When hafnium molybdate (HfMo<sub>2</sub>O<sub>8</sub>) in I-4m2 is calculated with r2SCAN meta-GGA, the formation energy from the elements is -2.42 eV per atom.